Calculated properties

Compound  System  Functional  Remark  C_Q(¹⁷O) [MHz]  Quadrupolar asymmetry
amorphous In-Ga-Zn oxide (In:Ga:Zn = 2:1:3)  O atom (of a hydroxyl; neighbours Zn at 2.02 Å (which has 5 O), In at 2.17 Å (6 O), Zn at 2.18 Å (5 O); H at 0.981 Å; 0.98 Å from the defect) at interstitial H (charge +1; as a hydroxyl; nearest metals Zn at 2.4 Å, Ga at 2.4 Å, In at 2.4 Å, Zn at 2.6 Å and In at 2.7 Å)  LAK on r2SCAN geometries  such values missed their lab check; a learned potential made the glass; includes a lasting rearrangement of the glass  -5.12  0.62